Simulation summary

Experiment gives unstrained Cd4SiS6 (monoclinic, Cc) a band gap of 2.75 eV. We ran HSE06+D3(BJ) on monoclinic Cd4SiS6 (space group Cc) (under +5.4% shear between [010] and [100]) and found that its computed band-gap energy is 2.60 eV.
We ran DFT-PBE on rhombohedral Mg2AsI (space group R3m) (at a pressure of 2 GPa) and found that its lowest ω_opt(Γ) (< 0 if imaginary) is 40.65 cm⁻¹.